Simulation summary

Within PBEsol, a (112̄0) slab of C₄MoSi₂W (P3m1) (t_film = 6.2 Å) is found to have a vacuum work function of 4.8 eV.
A (100) slab of Ge₂Nb₂Ni (C2/m) (t_film = 17.1 Å) was studied in HSE06, where its vacuum work function equals 4.3 eV.
A (101) slab of Co₃TaTi₂ (P4/mmm) (t_film = 8.2 Å) was studied in HSE06, where its vacuum work function equals 3.7 eV.
A (112̄0) slab of Al₂PtSr (R3̄m) (t_film = 10.8 Å) was studied in LDA, where its vacuum work function equals 3.9 eV.
Within r2SCAN, a (110) slab of MgRu₂V (P4/mmm) (t_film = 6.3 Å) is found to have a vacuum work function of 4.5 eV.
Within r2SCAN, a (100) slab of Ru₄ScSn₃ (I4/mmm) (t_film = 6.7 Å) is found to have a vacuum work function of 4.5 eV.
A (112̄0) slab of BiCa₂S (R3̄m) (t_film = 6.0 Å) was studied in optPBE-vdW, where its vacuum work function equals 2.7 eV.
The (101) surface of Zr5Te4 (I4/m) (3.6 Å film) was studied in PBEsol, where its vacuum work function equals 4.1 eV.